Simulation summary

- HfReS2Se2 (space group P-6m2), in the MoReS2Se2 lattice: PBE+D3(BJ) theoretical band-gap energy 0.00 eV